Computed values

compound & symmetry & system & method & remark & enthalpy of formation [eV atom⁻¹] \\
\hline
tetragonal Bi1 Ca2 Cu2 Sb1 & #115 & 2 + 2 superlattice & PET-OMAD-S (machine-learned potential) & - & -0.6 \\
orthorhombic Ni1 Rh1 Y2 & #51 & 1 + 1 superlattice & rev-vdW-DF2 & doubtful: it includes the strain energy of another functional's geometry & -0.6 \\
tetragonal Cu1 Pd1 Sn1 & #139 & - & MACE-MPA-0 (machine-learned potential) & - & -0.3 \\
tetragonal Mo1 Rh1 Ru1 W1 & #99 & 3 + 3 superlattice & DFT-r2SCAN & - & 0.0 \\